hydrogen-terminated Si0.5Ge0.5 (100)-(2×1) with singly capped dimer atoms, modified by adding 0.8 × 10¹⁴ cm⁻² of HF, recoil ejection of H from the surface, outermost H coordinated to 1 Ge of the surface, one run after a 3.333 eV kick straight out along the normal, lateral cell area 1.22 nm², 0 K by r2SCAN molecular dynamics → local moment μ_H (within atomic spheres, t = 2.26 fs) 0.00 μB, local moment μ_H (within atomic spheres, t = 5.26 fs) 0.00 μB, local moment μ_H (within atomic spheres, t = 9.73 fs) 0.32 μB, local moment μ_H (within atomic spheres, t = 16.03 fs) 0.36 μB
Si(100)-(2×1), with one NH2 and one H on each dimer, and every NH2 on the same side of the row, recoil ejection of H from the surface, outermost H coordinated to 1 N of the surface, one run after a 5.447 eV kick straight out along the normal, lateral cell area 1.18 nm², 0 K by r2SCAN molecular dynamics → local moment μ_H (within atomic spheres, t = 1.76 fs) 0.00 μB, local moment μ_H (within atomic spheres, t = 4.1 fs) 0.00 μB, local moment μ_H (within atomic spheres, t = 8.45 fs) 0.33 μB, local moment μ_H (within atomic spheres, t = 14.72 fs) 0.37 μB, local moment μ_H (within atomic spheres, t = 21.06 fs) 0.38 μB
β-Si3N4(0001) surface with 6.0 NH2/nm² and 6.0 NH/nm², recoil ejection of H from the surface, outermost H coordinated to 1 N of the surface, one run after a 5.363 eV kick straight out along the normal, lateral cell area 1.50 nm², 0 K by r2SCAN molecular dynamics → local moment μ_H (within atomic spheres, t = 1.82 fs) 0.00 μB, local moment μ_H (within atomic spheres, t = 4.51 fs) 0.25 μB, local moment μ_H (within atomic spheres, t = 8.9 fs) 0.35 μB, local moment μ_H (within atomic spheres, t = 15.69 fs) 0.38 μB, local moment μ_H (within atomic spheres, t = 23.26 fs) 0.38 μB
α-cristobalite SiO2(101) with 2.4 OSiMe3 and 2.4 OH per nm², recoil ejection of H from the surface, outermost H coordinated to 1 C of the surface, one run after a 5.152 eV kick straight out along the normal, lateral cell area 1.63 nm², 0 K by r2SCAN molecular dynamics → local moment μ_H (within atomic spheres, t = 1.83 fs) 0.00 μB, local moment μ_H (within atomic spheres, t = 4.37 fs) 0.22 μB, local moment μ_H (within atomic spheres, t = 8.33 fs) 0.33 μB, local moment μ_H (within atomic spheres, t = 13.99 fs) 0.37 μB, local moment μ_H (within atomic spheres, t = 20.91 fs) 0.38 μB